Calculated properties

pristine TiN(100), ordered monolayer of the sulfonic acid C4H10O3S (R-SO3H → RSO3* + ½ H2, R = butyl), packing density 3.2 molecules/nm², 2 per supercell | optB88-vdW on rev-vdW-DF2 geometries (remark: not checked against measurements) | energy change per molecule on reaction of the gas with the uncoated surface (negative if energy is released): -3.28 eV
clean GaAs(110) surface, C atom (bonded to H and 2 O) of intact adsorbed HCOOH, coverage 0.74 × 10¹⁴ cm⁻² | r2SCAN ΔSCF on r2SCAN+rVV10 geometries (remark: not checked against measurements) | initial-state contribution to the C 1s core-level shift relative to C bonded to H and 2 O in gaseous HCOOH: 1.60 eV